Simulation summary

Task: estimate the PET-OMat-S (machine-learned potential) result for Ga3InTi2Ca (#42).
Answer: B0 70 GPa